Relaxed structures from a DFT study of these cases, among others:
- a bilayer of GaSe-type GaInS2 (S-In-Ga-S from the bottom) on ZrS2 in AbC AccA stacking; sites lettered from the bottom, anions in capitals, strained to a common lattice
- a bilayer of GaSe-type GaInS2 (S-In-Ga-S from the bottom) on ZrS2 in AbC BaaB stacking; sites lettered from the bottom, anions in capitals, strained to a common lattice
- a bilayer of GaSe-type GaInS2 (S-In-Ga-S from the bottom) on ZrS2 midway between AbC AccA and AbC BaaB stacking; sites lettered from the bottom, anions in capitals, strained to a common lattice
- a bilayer of GaSe-type GaInS2 (S-In-Ga-S from the bottom) on ZrS2 in AbC CbbC stacking; sites lettered from the bottom, anions in capitals, strained to a common lattice
- a bilayer of GaSe-type GaInS2 (S-In-Ga-S from the bottom) on ZrS2 sliding from AbC AccA to AbC BaaB stacking; sites lettered from the bottom, anions in capitals, strained to a common lattice
- a bilayer of GaSe-type GaInS2 (S-In-Ga-S from the bottom) on ZrS2 with its upper layer shifted 1/6 of the cell's long diagonal from AbC CbbC stacking; sites lettered from the bottom, anions in capitals, strained to a common lattice
- a bilayer of GaSe-type GaInS2 (S-In-Ga-S from the bottom) on ZrS2 with its upper layer shifted 5/12 of the cell's long diagonal from AbC CbbC stacking; sites lettered from the bottom, anions in capitals, strained to a common lattice
- a bilayer of GaSe-type GaInS2 (S-In-Ga-S from the bottom) on ZrS2 with its upper layer shifted 7/12 of the cell's long diagonal from AbC CbbC stacking; sites lettered from the bottom, anions in capitals, strained to a common lattice

They can include metastable forms, forms that only their symmetry keeps from distorting, and reference structures, such as a clean host or a free molecule. Many lattices were held, and may come from another functional.

A free-standing sheet (1 Ga, 1 In, 4 S and 1 Zr atoms), relaxed in r2SCAN+rVV10:
7
Lattice="3.1984 -1.8466 0 3.1984 1.8466 0 0 0 25" pbc="T T F"
S 0 0 6.783
Zr 2.132 0 8.218
S 4.264 0 9.651
S 4.264 0 13.284
In 2.132 0 14.559
Ga 2.132 0 17.177
S 4.264 0 18.207

A free-standing sheet (1 Ga, 1 In, 4 S and 1 Zr atoms), relaxed in r2SCAN+rVV10 with the layers' lateral shift held:
7
Lattice="3.1984 -1.8466 0 3.1984 1.8466 0 0 0 25" pbc="T T F"
S 0.001 0 6.921
Zr 2.135 0 8.356
S 4.261 0 9.79
S 5.348 0 13.16
In 3.212 0 14.434
Ga 3.183 0 17.053
S 5.315 0 18.083

A free-standing sheet (1 Ga, 1 In, 4 S and 1 Zr atoms), relaxed in r2SCAN+rVV10:
7
Lattice="3.1984 -1.8466 0 3.1984 1.8466 0 0 0 25" pbc="T T F"
S 0 0 7.069
Zr 2.132 0 8.504
S 4.264 0 9.939
S 0 0 12.981
In 4.264 0 14.255
Ga 4.264 0 16.873
S 0 0 17.903

A free-standing sheet (1 Ga, 1 In, 4 S and 1 Zr atoms), relaxed in r2SCAN+rVV10 with the layers' lateral shift held:
7
Lattice="3.1984 -1.8466 0 3.1984 1.8466 0 0 0 25" pbc="T T F"
S 6.396 0 7.045
Zr 2.132 0 8.48
S 4.266 0 9.915
S 0.522 0 13.018
In 4.788 0 14.291
Ga 4.808 0 16.909
S 0.543 0 17.939

A free-standing sheet (1 Ga, 1 In, 4 S and 1 Zr atoms), relaxed in r2SCAN+rVV10 with the layers' lateral shift held:
7
Lattice="3.1984 -1.8466 0 3.1984 1.8466 0 0 0 25" pbc="T T F"
S 0 0 7.01
Zr 2.132 0 8.444
S 4.265 0 9.879
S 1.062 0 13.05
In 5.325 0 14.324
Ga 5.336 0 16.942
S 1.071 0 17.972

A free-standing sheet (1 Ga, 1 In, 4 S and 1 Zr atoms), relaxed in r2SCAN+rVV10 with the layers' lateral shift held:
7
Lattice="3.1984 -1.8466 0 3.1984 1.8466 0 0 0 25" pbc="T T F"
S 0 0 7.015
Zr 2.133 0 8.449
S 4.263 0 9.884
S 1.603 0 13.04
In 5.865 0 14.314
Ga 5.861 0 16.933
S 1.597 0 17.962

A free-standing sheet (1 Ga, 1 In, 4 S and 1 Zr atoms), relaxed in r2SCAN+rVV10:
7
Lattice="3.1984 -1.8466 0 3.1984 1.8466 0 0 0 25" pbc="T T F"
S 0 0 7.028
Zr 2.132 0 8.462
S 4.264 0 9.897
S 2.132 0 13.012
In 0 0 14.286
Ga 0 0 16.904
S 2.132 0 17.934

A free-standing sheet (1 Ga, 1 In, 4 S and 1 Zr atoms), relaxed in r2SCAN+rVV10 with the layers' lateral shift held:
7
Lattice="3.1984 -1.8466 0 3.1984 1.8466 0 0 0 25" pbc="T T F"
S 6.396 0 6.909
Zr 2.13 0 8.343
S 4.268 0 9.777
S 3.183 0 13.17
In 1.054 0 14.444
Ga 1.08 0 17.062
S 3.211 0 18.092

A free-standing sheet (1 Ga, 1 In, 4 S and 1 Zr atoms), relaxed in rev-vdW-DF2:
7
Lattice="3.2003 -1.8477 0 3.2003 1.8477 0 0 0 26" pbc="T T F"
S 0 0 7.306
Zr 2.134 0 8.745
S 4.267 0 10.185
S 4.267 0 13.707
In 2.134 0 15.011
Ga 2.134 0 17.643
S 4.267 0 18.7

A free-standing sheet (1 Ga, 1 In, 4 S and 1 Zr atoms), relaxed in rev-vdW-DF2 with the layers' lateral shift held:
7
Lattice="3.2003 -1.8477 0 3.2003 1.8477 0 0 0 26" pbc="T T F"
S 0.001 0 7.429
Zr 2.136 0 8.868
S 4.264 0 10.308
S 5.352 0 13.594
In 3.215 0 14.898
Ga 3.184 0 17.53
S 5.318 0 18.587

A free-standing sheet (1 Ga, 1 In, 4 S and 1 Zr atoms), relaxed in rev-vdW-DF2:
7
Lattice="3.2003 -1.8477 0 3.2003 1.8477 0 0 0 26" pbc="T T F"
S 0 0 7.572
Zr 2.134 0 9.011
S 4.267 0 10.453
S 0 0 13.419
In 4.267 0 14.722
Ga 4.267 0 17.354
S 0 0 18.411

A free-standing sheet (1 Ga, 1 In, 4 S and 1 Zr atoms), relaxed in rev-vdW-DF2 with the layers' lateral shift held:
7
Lattice="3.2003 -1.8477 0 3.2003 1.8477 0 0 0 26" pbc="T T F"
S 6.4 0 7.548
Zr 2.133 0 8.987
S 4.268 0 10.429
S 0.523 0 13.455
In 4.791 0 14.758
Ga 4.81 0 17.391
S 0.543 0 18.448

A free-standing sheet (1 Ga, 1 In, 4 S and 1 Zr atoms), relaxed in rev-vdW-DF2 with the layers' lateral shift held:
7
Lattice="3.2003 -1.8477 0 3.2003 1.8477 0 0 0 26" pbc="T T F"
S 0 0 7.517
Zr 2.134 0 8.956
S 4.267 0 10.398
S 1.062 0 13.484
In 5.329 0 14.787
Ga 5.339 0 17.419
S 1.072 0 18.476

A free-standing sheet (1 Ga, 1 In, 4 S and 1 Zr atoms), relaxed in rev-vdW-DF2 with the layers' lateral shift held:
7
Lattice="3.2003 -1.8477 0 3.2003 1.8477 0 0 0 26" pbc="T T F"
S 0 0 7.523
Zr 2.135 0 8.961
S 4.266 0 10.403
S 1.604 0 13.475
In 5.869 0 14.777
Ga 5.865 0 17.41
S 1.598 0 18.467

A free-standing sheet (1 Ga, 1 In, 4 S and 1 Zr atoms), relaxed in rev-vdW-DF2:
7
Lattice="3.2003 -1.8477 0 3.2003 1.8477 0 0 0 26" pbc="T T F"
S 0 0 7.533
Zr 2.134 0 8.972
S 4.267 0 10.414
S 2.134 0 13.449
In 0 0 14.751
Ga 0 0 17.383
S 2.134 0 18.44

A free-standing sheet (1 Ga, 1 In, 4 S and 1 Zr atoms), relaxed in rev-vdW-DF2 with the layers' lateral shift held:
7
Lattice="3.2003 -1.8477 0 3.2003 1.8477 0 0 0 26" pbc="T T F"
S 0 0 7.419
Zr 2.13 0 8.858
S 4.27 0 10.298
S 3.187 0 13.602
In 1.057 0 14.906
Ga 1.079 0 17.538
S 3.212 0 18.595

A free-standing sheet (1 Ga, 1 In, 4 S and 1 Zr atoms), relaxed in optB86b-vdW:
7
Lattice="3.194 -1.8441 0 3.194 1.8441 0 0 0 26" pbc="T T F"
S 0 0 7.304
Zr 2.129 0 8.747
S 4.259 0 10.19
S 4.259 0 13.709
In 2.129 0 15.016
Ga 2.129 0 17.643
S 4.259 0 18.702

A free-standing sheet (1 Ga, 1 In, 4 S and 1 Zr atoms), relaxed in optB86b-vdW with the layers' lateral shift held:
7
Lattice="3.194 -1.8441 0 3.194 1.8441 0 0 0 26" pbc="T T F"
S 0.001 0 7.424
Zr 2.132 0 8.867
S 4.255 0 10.31
S 5.342 0 13.599
In 3.209 0 14.905
Ga 3.177 0 17.533
S 5.307 0 18.592

A free-standing sheet (1 Ga, 1 In, 4 S and 1 Zr atoms), relaxed in optB86b-vdW:
7
Lattice="3.194 -1.8441 0 3.194 1.8441 0 0 0 26" pbc="T T F"
S 0 0 7.565
Zr 2.129 0 9.007
S 4.259 0 10.452
S 0 0 13.426
In 4.259 0 14.732
Ga 4.259 0 17.359
S 0 0 18.418

A free-standing sheet (1 Ga, 1 In, 4 S and 1 Zr atoms), relaxed in optB86b-vdW with the layers' lateral shift held:
7
Lattice="3.194 -1.8441 0 3.194 1.8441 0 0 0 26" pbc="T T F"
S 6.387 0 7.542
Zr 2.129 0 8.984
S 4.26 0 10.429
S 0.521 0 13.461
In 4.781 0 14.767
Ga 4.801 0 17.395
S 0.543 0 18.453

A free-standing sheet (1 Ga, 1 In, 4 S and 1 Zr atoms), relaxed in optB86b-vdW with the layers' lateral shift held:
7
Lattice="3.194 -1.8441 0 3.194 1.8441 0 0 0 26" pbc="T T F"
S 0 0 7.511
Zr 2.13 0 8.953
S 4.259 0 10.397
S 1.06 0 13.49
In 5.318 0 14.796
Ga 5.328 0 17.424
S 1.069 0 18.483

A free-standing sheet (1 Ga, 1 In, 4 S and 1 Zr atoms), relaxed in optB86b-vdW with the layers' lateral shift held:
7
Lattice="3.194 -1.8441 0 3.194 1.8441 0 0 0 26" pbc="T T F"
S 0 0 7.516
Zr 2.13 0 8.958
S 4.257 0 10.403
S 1.601 0 13.481
In 5.857 0 14.786
Ga 5.853 0 17.414
S 1.594 0 18.473

A free-standing sheet (1 Ga, 1 In, 4 S and 1 Zr atoms), relaxed in optB86b-vdW:
7
Lattice="3.194 -1.8441 0 3.194 1.8441 0 0 0 26" pbc="T T F"
S 0 0 7.527
Zr 2.129 0 8.969
S 4.259 0 10.413
S 2.129 0 13.455
In 0 0 14.76
Ga 0 0 17.388
S 2.129 0 18.446

A free-standing sheet (1 Ga, 1 In, 4 S and 1 Zr atoms), relaxed in optB86b-vdW with the layers' lateral shift held:
7
Lattice="3.194 -1.8441 0 3.194 1.8441 0 0 0 26" pbc="T T F"
S 0 0 7.414
Zr 2.126 0 8.857
S 4.262 0 10.3
S 3.179 0 13.607
In 1.054 0 14.913
Ga 1.078 0 17.54
S 3.207 0 18.599

A free-standing sheet (1 Ga, 1 In, 4 S and 1 Zr atoms), relaxed in LDA:
7
Lattice="3.147 -1.8169 0 3.147 1.8169 0 0 0 25" pbc="T T F"
S 0 0 6.917
Zr 2.098 0 8.349
S 4.196 0 9.782
S 4.196 0 13.194
In 2.098 0 14.484
Ga 2.098 0 17.065
S 4.196 0 18.104

A free-standing sheet (1 Ga, 1 In, 4 S and 1 Zr atoms), relaxed in LDA with the layers' lateral shift held:
7
Lattice="3.147 -1.8169 0 3.147 1.8169 0 0 0 25" pbc="T T F"
S 0 0 7.042
Zr 2.1 0 8.473
S 4.194 0 9.907
S 5.259 0 13.08
In 3.159 0 14.37
Ga 3.134 0 16.951
S 5.233 0 17.991

A free-standing sheet (1 Ga, 1 In, 4 S and 1 Zr atoms), relaxed in LDA:
7
Lattice="3.147 -1.8169 0 3.147 1.8169 0 0 0 25" pbc="T T F"
S 0 0 7.199
Zr 2.098 0 8.63
S 4.196 0 10.068
S 0 0 12.896
In 4.196 0 14.186
Ga 4.196 0 16.767
S 0 0 17.806

A free-standing sheet (1 Ga, 1 In, 4 S and 1 Zr atoms), relaxed in LDA with the layers' lateral shift held:
7
Lattice="3.147 -1.8169 0 3.147 1.8169 0 0 0 25" pbc="T T F"
S 6.293 0 7.174
Zr 2.098 0 8.605
S 4.197 0 10.042
S 0.514 0 12.932
In 4.711 0 14.223
Ga 4.731 0 16.804
S 0.535 0 17.843

A free-standing sheet (1 Ga, 1 In, 4 S and 1 Zr atoms), relaxed in LDA with the layers' lateral shift held:
7
Lattice="3.147 -1.8169 0 3.147 1.8169 0 0 0 25" pbc="T T F"
S 0 0 7.135
Zr 2.098 0 8.566
S 4.196 0 10.002
S 1.043 0 12.967
In 5.238 0 14.257
Ga 5.251 0 16.838
S 1.055 0 17.878

A free-standing sheet (1 Ga, 1 In, 4 S and 1 Zr atoms), relaxed in LDA with the layers' lateral shift held:
7
Lattice="3.147 -1.8169 0 3.147 1.8169 0 0 0 25" pbc="T T F"
S 0 0 7.137
Zr 2.099 0 8.567
S 4.195 0 10.003
S 1.574 0 12.961
In 5.769 0 14.251
Ga 5.77 0 16.832
S 1.574 0 17.872

A free-standing sheet (1 Ga, 1 In, 4 S and 1 Zr atoms), relaxed in LDA:
7
Lattice="3.147 -1.8169 0 3.147 1.8169 0 0 0 25" pbc="T T F"
S 0 0 7.151
Zr 2.098 0 8.58
S 4.196 0 10.017
S 2.098 0 12.934
In 0 0 14.223
Ga 0 0 16.804
S 2.098 0 17.844

A free-standing sheet (1 Ga, 1 In, 4 S and 1 Zr atoms), relaxed in LDA with the layers' lateral shift held:
7
Lattice="3.147 -1.8169 0 3.147 1.8169 0 0 0 25" pbc="T T F"
S 0 0 7.025
Zr 2.096 0 8.456
S 4.197 0 9.89
S 3.139 0 13.093
In 1.043 0 14.383
Ga 1.056 0 16.964
S 3.154 0 18.004

A free-standing sheet (1 Ga, 1 In, 4 S and 1 Zr atoms), relaxed in r2SCAN+rVV10 with the layers' lateral shift held:
7
Lattice="3.1984 -1.8466 0 3.1984 1.8466 0 0 0 25" pbc="T T F"
S 3.198 1.845 6.974
Zr 2.132 -0.001 8.409
S 4.265 0.003 9.843
S 1.064 0.443 13.092
In 5.328 0.447 14.366
Ga 5.333 0.478 16.985
S 1.068 0.478 18.015
